underdense amorphous InGaZnO$_4$ of density 4.75 g/cm³, In atom (bonded to 4 O at 2.00 to 2.12 Å), quenched structure 6, no defects by HSE06 on r2SCAN geometries (remark: such values missed their lab check, which had only other elements; a learned potential made the glass) => C_Q (e²qQ/h) of ¹¹⁵In -268 MHz